Calculated properties

Formula  Case  Theory  Remark  Result
the reaction Ru(dmbd)(CO)3* → Ru(dmbd)(CO)2* + CO* on Ru(10-15)  dmbd: 2,3-dimethylbutadiene  harmonic transition-state theory on r²SCAN+rVV10//rev-vdW-DF2  the same calculation in rev-vdW-DF2 missed its lab check on barriers; an earlier saddle may be higher; it probably has a faster way to split  log10 k_fwd (s⁻¹) at 200 °C 13.0; log10 k_fwd (s⁻¹) at 300 °C 12.9; log10 k_fwd (s⁻¹) at 400 °C 12.8
elementary step RhCl(CO)2* → Rh(CO)2* + Cl* on C2H5-covered Rh(111) with 5.0 preadsorbed C2H5 per nm²  in-plane cell area 1.01 nm²  harmonic transition-state theory on rev-vdW-DF2  this method missed its lab check on clean surfaces' barriers; the layer rearranges into a higher form than its reference, and a lower one may exist; may be too fast, as any rise to the separated fragments isn't counted  log10 k_fwd (s⁻¹) at 200 °C 11.7; log10 k_fwd (s⁻¹) at 300 °C 11.9; log10 k_fwd (s⁻¹) at 400 °C 12.1
SiHF2(ads) → SiHF(ads) + F(ads) on the Ir(100) surface  -  harmonic transition-state theory on r²SCAN+rVV10//rev-vdW-DF2  the same calculation in rev-vdW-DF2 missed its lab check on barriers; only an estimate, as no saddle converged; further bonds break past the saddle  log10 k_fwd (s⁻¹) at 200 °C 6.8; log10 k_fwd (s⁻¹) at 300 °C 7.9; log10 k_fwd (s⁻¹) at 400 °C 8.7; log₁₀(k_−1/s⁻¹), reverse step, per site with θ = 1 for each reacting adsorbate, T = 300 °C 13.1